DFT results

At the r2SCAN meta-GGA level, Si0.56Ba0.23Ge0.21O1.77 glass (remark: a learned potential made the glass) shows a static dielectric constant of 7.48.